Calculated properties

[Zr(O2)(OH)3(H2O)]⁻ dissolved in water (roughly trigonal prismatic, singlet, ligand bound by 2 O; ligand, in any protonation state: peroxide) was studied in B3LYP-D4/C-PCM with no outer waters, where its O-H bond length of the most positive H equals 0.971 Å, its zero-point energy equals 171.0 kJ/mol and its coordination number of Zr equals 6.